rev-vdW-DF2 run on LiCu3 [Pm-3m], +3.6% shear strain between [110] and [001] (remark: without LO-TO splitting) finished: ω_max(Γ) = 434 cm^-1